Simulation summary

1. monoclinic ZrO2 (space group P21/c), Hf on Zr's site next to Mg on Zr's site, charge -1, spin 1/2, about C1 symmetry, nucleus: O with 3 Zr at 2.03 to 2.18 Å, 2.87 Å from the atom with the most spin: hybrid DFT (HSE06) (remark: this charge is never the stable one) isotropic ¹⁷O hyperfine coupling a -4.94 MHz, axial ¹⁷O hyperfine coupling b (A∥ = a + 2b) -5.23 MHz, quadrupole coupling eQVzz/h of ¹⁷O -0.96 MHz, field-gradient asymmetry η 0.49, net spin on the atom (in its Voronoi cell) 0.029 electrons, net s spin on the atom (in its PAW sphere) 0.001 electrons
2. alpha-quartz germanium oxide, Ge vacancy paired with an O vacancy, charge +1, spin 1/2, about C1 symmetry, nucleus: O with 2 Ge at 1.74 to 1.75 Å, 2.87 Å from the atom with the most spin: r²SCAN on HSE06 geometries (remark: in a test radical the isotropic part was over 25% off the all-electron value) isotropic ¹⁷O hyperfine coupling a -13.9 MHz, axial ¹⁷O hyperfine coupling b (A∥ = a + 2b) -3.44 MHz
3. rutile titania (space group P4₂/mnm, No. 136), Ga on the Ti site paired with an O vacancy, charge +2, spin 1/2, about C1 symmetry, nucleus: O with 2 Ti at 1.90 to 2.01 Å and 1 Ga at 1.95 Å, 2.68 Å from the atom with the most spin: r²SCAN on HSE06 geometries (remark: in a test radical the isotropic part was over 25% off the all-electron value) isotropic ¹⁷O hyperfine coupling a -4.09 MHz, axial ¹⁷O hyperfine coupling b (A∥ = a + 2b) -4.58 MHz
4. MgO (space group Fm-3m), Li on Mg's site next to N on O's site, charge 0, spin 1, about C2v symmetry, nucleus: O with 6 Mg at 2.09 to 2.13 Å, 2.96 Å from the atom with the most spin, mean of 4 alike: DD-PBE0 on HSE06 geometries isotropic ¹⁷O hyperfine coupling a -2.55 MHz, axial ¹⁷O hyperfine coupling b (A∥ = a + 2b) -2.59 MHz, net spin on the atom (in its Voronoi cell) 0.025 electrons
5. β-Ga2O3 (space group C2/m), Ca on Ga's site next to Fe on Ga's site, charge +1, spin 3/2, on the Ga site with 6 O at a mean 2.00 Å and the Ga site with 6 O at a mean 2.00 Å, about C1 symmetry, nucleus: O with 1 Fe at 1.91 Å, 2 Ga at 1.91 to 2.08 Å and 1 Ca at 2.35 Å, 1.91 Å from the atom with the most spin: DD-PBE0 on HSE06 geometries (remark: the ground state is unsure) isotropic ¹⁷O hyperfine coupling a -4.50 MHz, axial ¹⁷O hyperfine coupling b (A∥ = a + 2b) 4.40 MHz, quadrupole coupling eQVzz/h of ¹⁷O -6.54 MHz, net spin on the atom (in its Voronoi cell) 0.002 electrons
6. quartz (silicon dioxide) (space group P3₂21, No. 154), Ge on the Si site paired with Hf on the Si site, charge -1, spin 1/2, about C1 symmetry, nucleus: O with 1 Ge at 1.79 Å and 1 Hf at 1.92 Å, 1.79 Å from the atom with the most spin: PBEsol on HSE06 geometries (remark: a lower, rearranged state exists) isotropic ¹⁷O hyperfine coupling a -12.9 MHz, axial ¹⁷O hyperfine coupling b (A∥ = a + 2b) -4.81 MHz, quadrupole coupling eQVzz/h of ¹⁷O -3.61 MHz, net spin on the atom (in its Voronoi cell) 0.030 electrons
7. m-hafnium dioxide, S on the O site paired with Ti on the Hf site, charge -2, spin 1, on the O site with 3 Hf at a mean 2.08 Å, about C1 symmetry, nucleus: O with 3 Hf at 2.10 to 2.19 Å and 1 Ti at 2.28 Å, 2.28 Å from the atom with the most spin: r²SCAN on HSE06 geometries (remark: in a test radical the isotropic part was over 25% off the all-electron value) isotropic ¹⁷O hyperfine coupling a 0.28 MHz, axial ¹⁷O hyperfine coupling b (A∥ = a + 2b) -0.62 MHz
8. alpha-aluminium oxide (space group R3̄c, No. 167), Y on the Al site paired with a H interstitial, charge 0, spin 1/2, about C1 symmetry, nucleus: O with 4 Al at 1.87 to 2.01 Å and 1 H at 2.01 Å, 2.01 Å from the atom with the most spin: PBEsol on HSE06 geometries (remark: this charge is never the stable one) isotropic ¹⁷O hyperfine coupling a -41.1 MHz, axial ¹⁷O hyperfine coupling b (A∥ = a + 2b) -10.0 MHz, quadrupole coupling eQVzz/h of ¹⁷O 1.94 MHz, net spin on the atom (in its Voronoi cell) 0.059 electrons